We ran r²SCAN+D3(BJ) on Cu3In (space group I4/mmm) and found that its density of electronic states g(E) within roughly 0.4 eV on either side of the Fermi level is 0.269 states/eV per atom.

When L10 CoNi (space group P4/mmm) ((1+1) SL) is calculated with GW (G₀W₀@PBEsol), the density of electronic states g(E) within roughly 0.4 eV on either side of the Fermi level is 1.073 states/eV per atom and the spin polarization P close to the Fermi level is -69.60 %.